crystal  system  method  remark  specific surface energy (mean of both faces, relative to the crystal and free HCl at 0 K) [J/m²]  energy with respect to the bulk monoclinic (P21/c) phase and isolated HCl at 0 K [meV per cation]  parent bulk phase energy with the monoclinic (P21/c) bulk set to zero [meV per cation]
a free-standing (011) film of 8 cation layers cut from polar orthorhombic (Pca21) HfO2  polar axis c, with 1 × (Cl⁻ added on the positive face and H⁺ added on the negative face) per 37 Å² cell  LDA on r2SCAN+rVV10 geometries  not checked against measurements  1.24  408.2  48.6